Computed values

PET-OMat-S (machine-learned potential) run on orthorhombic CsCuS (#63), (100)-oriented surface, film 7.9 angstroms in thickness finished: surface energy = 0.28 J/m2
DFT (PBEsol) run on hexagonal ZrAuGa (#187), (11-20)-oriented surface, film 8.7 angstroms in thickness finished: surface energy = 1.89 J/m2